Task: estimate the GGA-PBE result for MgCu2-type Al$_2$Sr(3 1 1).
Answer: surface energy σ 0.78 J m⁻²

Task: estimate the GGA-PBE result for the (110) surface of Sr3Pb [Pm-3m] (another cut).
Answer: surface energy σ 0.59 J m⁻²